Computed values

Formula	Symmetry	System	Functional	Remark	Result	observed
Pt2B	Pnnm	-	PBEsol	-	wavenumber of the lowest-lying optical phonon at the Brillouin zone centre (negative if imaginary) 59.60 1/cm; electron-phonon coupling strength λ 0.365; electron mean free path λ (300 K) 10.75 nm	-
MgCdZn3S5	R3m	-1% uniaxial strain along [1-100]	r2SCAN	without LO-TO splitting	highest Γ-point phonon frequency 397 1/cm	-
Ba2GaAl	R3m	+4.5% biaxial strain in the (0001) plane, other dimensions held	r2SCAN	-	wavenumber of the lowest-lying optical phonon at the Brillouin zone centre (negative if imaginary) 48.61 1/cm	-
orthorhombic SrPdPt2O6	Cmmm	biaxial ε∥ = +4.5%, (100) plane	LDA	-	electronic density of states near the Fermi level (within about 0.2 eV) 0.363 states/eV per atom	-
cubic VMnGa2	F-43m	-	PBEsol	-	volume 12.6 Å^3/atom	-
orthorhombic LiGaSSe	I2_12_12_1	biaxial ε∥ = -3%, (010) plane	r2SCAN	-	volume 20.9 Å^3/atom	-
orthorhombic Ga3AlP3Sb	Amm2	-	PBEsol	-	me* 0.30 m_0	-
tetragonal AuNi2Si	I4/mcm	-	r²SCAN-L	doubtful: it includes the strain energy of another functional's geometry	formation energy per atom -0.12 eV/atom	-
SrZnC2O6	R-3	-	BLYP	-	me* 0.97 m_0	-
hexagonal InGaScP3	P6_3mc	-	GAM	doubtful	me* 0.64 m_0	-
tetragonal AlGa2PBi2	I-4m2	-	SevenNet-l3i5 (machine-learned potential)	-	wavenumber of the lowest-lying optical phonon at the Brillouin zone centre (negative if imaginary) 45.81 1/cm	-
rhombohedral AuIrS2	R-3m	-	RS-DDH	-	calculated bandgap energy 1.68 eV	-
cubic ZrV3Ru4	Im-3m	-	HSE06	-	formation energy per atom -0.49 eV/atom	-
triclinic MgZnSeS	P1	biaxial ε∥ = +1.2%, (001) plane	PET-MAD-S 1.6 (machine-learned potential)	-	strain energy Es 1.777 meV per atom; mean in-plane stress (negative in compression) 1.080 GPa	-
orthorhombic Ag3Sn	-	+0.75% uniaxial deformation along [010]	r²SCAN+SOC	-	calculated bandgap energy 0.00 eV	unstrained Ag3Sn (Pmmn): band gap = 0 eV (a metal, no gap)
rhombohedral LaHBrI	R3m	at the lattice parameters of LaFBrI	r²SCAN+D3(BJ)	-	calculated bandgap energy 3.66 eV	-